Calculated properties

r2SCAN+rVV10 shifted to the HSE06 gap predicts that Br$_{2}$Cl$_{4}$HfK$_{2}$ in C2/m has a n (E ∥ b, λ = 589 nm) of 1.81, a principal refractive index at 589 nm (axis inclined 10° to c) of 1.81 and a real part of the refractive index at 589 nm with the electric field 45° off the a axis of 1.86. r²SCAN gives Ba$_{2}$MgZn in Fm-3m an average QTAIM atomic volume of Ba of 34.4 Å³, an average QTAIM atomic volume of Mg of 41.5 Å³ and an average QTAIM atomic volume of Zn of 41.7 Å³. r2SCAN+U predicts that Ba$_{3}$O$_{9}$V$_{2}$Zr in C2 has a calculated electronic band gap of 1.1 eV. r2SCAN+rVV10 shifted to the HSE06 gap gives Br$_{5}$CaCuNa$_{2}$ in Cmc2$_{1}$ a refractive index n along [100] at λ = 589 nm of 1.85, a n (E ∥ b, λ = 589 nm) of 1.84 and a refractive index along the c axis at 589 nm of 1.84.